Simulation summary

According to ωB97M-V/SMD//B3LYP-D4 with 12 explicit outer waters, [Ti(C7H4O3)(OH)2(H2O)2] (solvent: water) (octahedral, singlet, ligand bound by 1 carboxyl O and 1 phenolic O; ligand, in any protonation state: salicylate) has a summed IAO partial charge of the outer waters of 0.18 e.
At the ωB97M-V/SMD//B3LYP-D4 with 12 explicit outer waters level, [Ru(C3H2O4)(H2O)4] (solvent: water) (octahedral, singlet, ligand bound by 2 carboxyl O; ligand, in any protonation state: malonate) shows a summed IAO partial charge of the outer waters of 0.08 e.
According to ωB97M-V/SMD//B3LYP-D4 with 12 explicit outer waters, [Fe(C2H6O7P2)(H2O)5]⁺ in aqueous solution (octahedral, sextet, ligand bound by 1 phosphoryl O, protonated at alcohol O and phosphoryl O ×2; ligand, in any protonation state: 1-hydroxyethane-1,1-diphosphonate) has a summed IAO partial charge of the outer waters of 0.46 e.
According to ωB97M-V/SMD//B3LYP-D4 with 12 explicit outer waters, aqueous [VOF4(OH)]²⁻ (octahedral, singlet) has a summed IAO partial charge of the outer waters of -0.41 e.
At the ωB97M-V/SMD//B3LYP-D4 with 12 explicit outer waters level, [Mn(O2)(H2O)4]⁺ in aqueous solution (octahedral, quintet, ligand bound by 2 O; ligand, in any protonation state: peroxide) (remark: spin-contaminated) shows a summed IAO partial charge of the outer waters of 0.43 e.
According to ωB97M-V/SMD//B3LYP-D4 with 12 explicit outer waters, the [RuF3(OH)3]²⁻ dianion in the aqueous phase (octahedral, triplet) has a summed IAO partial charge of the outer waters of -0.50 e.
At the ωB97M-V/SMD//B3LYP-D4 with 12 explicit outer waters level, [In(HO2)2(H2O)4]⁺ in aqueous solution (octahedral, singlet, ligand bound by 2 O, protonated at O ×2; ligand, in any protonation state: peroxide) (remark: a structure keeps a stray imaginary mode) shows a summed IAO partial charge of the outer waters of 0.42 e.
According to ωB97M-V/SMD//B3LYP-D4 with 12 explicit outer waters, the aqueous species Ce(NH3)(OH)(H2O)7³⁺ (capped square antiprismatic, singlet) has a summed IAO partial charge of the outer waters of 0.80 e.
According to ωB97M-V/SMD//B3LYP-D4 with 12 explicit outer waters, [Pb(HO2)(OH)(H2O)2] (solvent: water) (seesaw, singlet, ligand bound by 1 O, protonated at O; ligand, in any protonation state: peroxide) has a summed IAO partial charge of the outer waters of -0.20 e.
According to ωB97M-V/SMD//B3LYP-D4 with 12 explicit outer waters, the [CrF5(H2O)]²⁻ dianion in the aqueous phase (octahedral, quartet) has a summed IAO partial charge of the outer waters of -0.40 e.
According to ωB97M-V/SMD//B3LYP-D4 with 12 explicit outer waters, [Mn(C3H2O4)(H2O)4] (solvent: water) (octahedral, sextet, ligand bound by 2 carboxyl O; ligand, in any protonation state: malonate) has a summed IAO partial charge of the outer waters of 0.02 e.
According to ωB97M-V/SMD//B3LYP-D4 with 12 explicit outer waters, the [Zr(C2O4)(H2O)6]2+ cation in aqueous media (dodecahedral, singlet, ligand bound by 2 carboxyl O; ligand, in any protonation state: oxalate) has a summed IAO partial charge of the outer waters of 0.71 e.
According to ωB97M-V/SMD//B3LYP-D4 with 12 explicit outer waters, [Ga(NO3)2(H2O)4]⁺ in aqueous solution (octahedral, singlet, ligand bound by 2 O; ligand, in any protonation state: nitrate) has a summed IAO partial charge of the outer waters of 0.53 e.
At the ωB97M-V/SMD//B3LYP-D4 with 12 explicit outer waters level, [Ni(CH2N5)(OH)(H2O)4] (solvent: water) (octahedral, triplet, ligand bound by 1 ring N; ligand, in any protonation state: 5-aminotetrazolate) shows a summed IAO partial charge of the outer waters of -0.14 e.
At the ωB97M-V/SMD//B3LYP-D4 with 12 explicit outer waters level, aqueous [VO2Cl2]⁻ (tetrahedral, singlet) shows a summed IAO partial charge of the outer waters of -0.19 e.
According to ωB97M-V/SMD//B3LYP-D4 with 12 explicit outer waters, the [Ti(C6H7O7)(OH)(H2O)3]2+ cation in aqueous media (octahedral, singlet, ligand bound by 1 alcohol O and 1 carboxyl O, protonated at carboxyl O ×3; ligand, in any protonation state: citrate) has a summed IAO partial charge of the outer waters of 0.89 e.